First-principles data

[r²SCAN+D4] Cd₂AsPTe₆ (Cm): theoretical bandgap energy = 0.22 eV
[GW (G0W0@PBE)] 2H delafossite YCuO₂, at 9 GPa: theoretical bandgap energy = 3.73 eV; vs experiment: YCuO2 (phase not stated) at ambient pressure: optical gap = 3.5 eV
[PBE+D3(BJ)] SnC (P63mc): theoretical bandgap energy = 1.04 eV
[MS2] FeO (I-4m2), at 3 GPa: theoretical bandgap energy = 0.00 eV